Formula; Case; Functional; Remark; Quadrupole coupling C_Q of ²H [MHz]; Field-gradient asymmetry η
amorphous InGaZnO4 of low density (5.24 g/cm³); "H atom (neighbours Ga at 1.58 Å (which has 3 O), Zn at 2.07 Å (3 O); nearest O at 2.84 and 2.85 Å) at an O vacancy holding one H (charge -1; as H on metal; the missing O was bonded to 2 Ga and 1 Zn; nearest metals Ga at 1.8 Å, Zn at 2.0 Å, Ga at 2.8 Å, Zn at 3.1 Å and Zn at 3.6 Å)"; r²SCAN; "such values missed their lab check, which had only other elements; a learned potential made the glass; it may ionize in a larger cell; metals trap two of the electrons, and in HSE06 such forms are almost never as stable as charge +1"; 0.071; 0.17